Computed values

Q: What does BEEF-vdW give for hexagonal GaZrHf (space group P63/mmc) (remark: without LO-TO splitting)?
A: The maximum zone-center phonon frequency (no LO-TO splitting) is 189 cm^-1.